Simulation summary

Formula	Symmetry	System	Method	Remark	Result
Zn3Mo2O9	P21/m	Bi substituting for Zn (site 2 of 3), 1 in 6	r2SCAN+D3(BJ)	-	net spin moment of the cell 1 μB
α-rhombohedral boron	-	S_B center (7-fold site), 8.33% S	DFT (PBEsol)	-	net spin moment of the cell 0.935 μB; largest spin moment on one atom 0.265 μB
K₂Ag₂TiS₄	C222, orthorhombic	neutral Ag_Ti center, 36-atom cell	r2SCAN meta-GGA	-	net spin moment of the cell 3 μB; largest spin moment on one atom 0.377 μB
WSnS4	P-3m1	neutral S-on-W antisite, 48-atom cell	r2SCAN+D3(BJ)	doubtful: the moment doesn't fit the electron count, so bands are partly filled on this k-mesh	net spin moment of the cell 1.024 μB; largest spin moment on one atom 0.148 μB
MnBiAsO₅	P-1, triclinic	Al_Mn center, 1 in 4	r2SCAN meta-GGA	doubtful: the moment doesn't fit the electron count, so bands are partly filled on this k-mesh	net spin moment of the cell 4.963 μB; largest spin moment on one atom 4.348 μB
monoclinic Gd2O3	C2/m	Eu substituting for Gd (site 2 of 3), 1 in 12	r2SCAN meta-GGA	-	net spin moment of the cell 83 μB; largest spin moment on one atom 6.917 μB
boron oxide-II	-	H_O center (3-fold site), 1 in 18	r2SCAN meta-GGA	-	net spin moment of the cell 1 μB; largest spin moment on one atom 0.102 μB
Ti2VO5	C2/c	Pb substituting for Ti, 1 in 8	DFT (PBEsol)	doubtful: it relaxed to a cell whose proportions differ from the given one's by over 8%	net spin moment of the cell 10 μB; largest spin moment on one atom 1.616 μB
calcium hexafluorotitanate	R-3, rhombohedral	In_Ti center, 1 in 4	mBEEF	doubtful	net spin moment of the cell 1 μB
bismuth indate	Pnma, orthorhombic	Ge_Bi center, 1 in 8	r2SCAN+D3(BJ)-ATM	-	net spin moment of the cell 1 μB; largest spin moment on one atom 0.166 μB
ScInN₂	P3m1, trigonal	Ca_Sc center (site 2 of 2), 1 in 8	r2SCAN meta-GGA	-	net spin moment of the cell 1 μB; largest spin moment on one atom 0.207 μB
ZrTi₂Fe₃	P4/mmm, tetragonal	Co_Fe center (next to 6 Fe, 4 Ti and 4 Zr), 1 in 12	r2SCAN meta-GGA	doubtful	net spin moment of the cell 6.504 μB
W₃MoSe₃Te₅	Cm, monoclinic	Ta_W center (site 2 of 3), 1 in 6	OFR2	doubtful: the moment doesn't fit the electron count, so bands are partly filled on this k-mesh	net spin moment of the cell 0.740 μB; largest spin moment on one atom 0.153 μB
Sc3IrO6	R-3	neutral Ir vacancy (site 1 of 2), 40-atom cell	DFT-LDA	doubtful: the moment doesn't fit the electron count, so bands are partly filled on this k-mesh	net spin moment of the cell 0.686 μB; largest spin moment on one atom 0.416 μB
Ca2MgS3	P-3m1	P substituting for S (next to 6 Ca), 1 in 12	PBEsol+SOC	doubtful: the moment doesn't fit the electron count, so bands are partly filled on this k-mesh	net spin moment of the cell 0.881 μB; largest spin moment on one atom 0.249 μB; largest orbital moment on one atom, in size 0.001 μB
orthorhombic CuGeO3	Pmma	Bi substituting for Ge, 25% Bi	HLE16	not the ground state; doubtful: the moment doesn't fit the electron count, so bands are partly filled on this k-mesh	net spin moment of the cell 1.232 μB; largest spin moment on one atom 0.180 μB
rocksalt calcium oxide	-	As_O center, 1 in 16	MS1	-	net spin moment of the cell 1 μB; largest spin moment on one atom 0.343 μB
Mg₅ZnO₆	P-3m1, trigonal	In_Zn center, 1 in 4	r2SCAN+D3(BJ)-ATM	doubtful	net spin moment of the cell 0.125 μB; largest spin moment on one atom 0.019 μB
YCuO₃	Pnma, orthorhombic	neutral V_O center (next to 1 Cu), 40-atom cell	DFT (PBEsol)	doubtful	net spin moment of the cell 0.146 μB; largest spin moment on one atom 0.173 μB
YFBr₂	-	neutral V_F center in a sheet, 36-atom cell	r2SCAN meta-GGA	-	net spin moment of the cell 1 μB; largest spin moment on one atom 0.077 μB
Mg₃CdO₄	Pmn2₁, orthorhombic	Na_Mg center (site 2 of 2), 1 in 12	B1WC	-	net spin moment of the cell 1 μB; largest spin moment on one atom 0.160 μB
rhombohedral bismuth ferrite	R3c, rhombohedral	Mn_Bi center, 1 in 6	r2SCAN+rVV10	-	net spin moment of the cell 4 μB; largest spin moment on one atom 3.894 μB
Ca₃Mg₂Cu₂P₄	P-3m1, trigonal	neutral V_Cu center, 33-atom cell	r2SCAN meta-GGA	doubtful	net spin moment of the cell 0.250 μB; largest spin moment on one atom 0.032 μB
SnGeSi₂O₈	P2, monoclinic	Fe_Sn center, 1 in 4	SCAN+rVV10	-	net spin moment of the cell 4.001 μB; largest spin moment on one atom 3.283 μB